Computed values

formula  method  remark  result
hexagonal WC (10$\bar{1}$0) on an orthorhombic LaYO$_{3}$ (100) substrate  r²SCAN+rVV10 with HSE06 band edges  this method failed a lab check: a barrier's change between two metals on one substrate  n-SBH 2.96 eV; p-SBH 3.39 eV
bilayer with WSeTe on top of Mo$_{0.75}$W$_{0.25}$Te$_{2}$  r²SCAN+rVV10  -  areal binding energy 17.4 meV/Å²; d$_{int}$ 3.92 Å; interface dipole Δ -0.0570 eV
Pm-3m SrTiO3(110) on F-43m GaSb(110), fit 2  r²SCAN+rVV10  -  work of separation per unit area 0.314 J/m²; minimum interfacial distance 1.87 Å; interface dipole Δ 0.423 eV
hexagonal Ti$_{5}$Si$_{3}$ (10$\bar{1}$0) on top of cubic LaRh$_{2}$ (100)  r²SCAN+rVV10  -  work of separation per unit area 3.91 J/m²; minimum interfacial distance 2.30 Å; interfacial contact potential -0.249 eV
trigonal PtSe$_{2}$ (0001) on a tetragonal GeO$_{2}$ (110) substrate  r²SCAN+rVV10 with HSE06 band edges  this method failed a lab check: a barrier's change between two metals on one substrate  n-SBH 0.119 eV; p-SBH 3.63 eV
tetragonal CuGaS$_{2}$ (110) on top of trigonal CaMg$_{2}$As$_{2}$ (0001)  r²SCAN+rVV10  -  work of separation per unit area 0.850 J/m²; minimum interfacial distance 2.37 Å; interface dipole Δ 1.82 eV
I4/mmm Y2BiO2(101) on P63mc MgTe(10-10)  r²SCAN+rVV10  this method failed a lab check: work of separation  work of separation per unit area 0.831 J/m²
Pd(001) on MgAl2O4(001) (spinel structure)  r²SCAN+rVV10  this method failed a lab check: a work of adhesion's change between two substrates  interface separation energy 1.04 J/m²; work of adhesion W$_{ad}$ (at most 2γ_metal) 1.04 J/m²; contact angle θ 120 degrees
fcc Cu (111) on top of bcc V (110), lattice match 2  r²SCAN+rVV10  -  work of separation per unit area 4.20 J/m²; minimum interfacial distance 2.42 Å; interfacial contact potential 0.0972 eV
bcc W (100) on a cubic BaO (100) substrate, lattice match 2  r²SCAN+rVV10 with HSE06 band edges  this method failed a lab check: a barrier's change between two metals on one substrate  n-SBH 0.0916 eV; p-SBH 3.14 eV
orthorhombic SrCaGe (001) on top of triclinic HfZrO$_{4}$ (001) [baddeleyite (001)]  r²SCAN+rVV10  -  work of separation per unit area 1.30 J/m²; minimum interfacial distance 2.28 Å; interface dipole Δ -1.04 eV
SrHfO3/KTa0.5Nb0.5O3 on SrHfO3(001)  a dielectric-dependent hybrid+SOC  this method failed a lab check: barrier for electrons  band offset CBM(second layer) − CBM(first layer) -2.73 eV